| Compound | Symmetry | Method | Remark | Formation energy [eV atom⁻¹] |
|---|---|---|---|---|
| HfMoSi3C5 | P3m1 | r2SCAN+rVV10 | doubtful: it includes the strain energy of another functional's geometry | -0.07 |
| Pd4Ag3Al | I4/mmm | r2SCAN+SOC | - | -0.33 |
| Y₃TiCo₈ | #160 | r²SCAN | doubtful | -0.12 |
| Zr₂V₂Ge₃ | #12 | PBEsol | - | -0.43 |
| ScFeBC | #129 | MACE-MPA-0 (machine-learned potential) | - | -0.44 |
| C₁₀H₈N₂ | #14 | rVV10 | - | 0.05 |
| ordered Hf₀.₂₅Zr₀.₇₅Se₁.₅Te₀.₅ | #156 | r2SCAN-L | doubtful: it includes the strain energy of another functional's geometry | -1.36 |
| Hf₃Ti₃CoSb₂ | #189 | rSCAN | - | -0.46 |